Calculated properties

According to r2SCAN+rVV10, AuPO₃ (space group Pmma, #51) has a mass density of 6.97 g/cm3, a signed distance to the hull of all other phases (positive above) of 175 meV per atom and a cohesive energy of the solid of 4.60 eV/atom.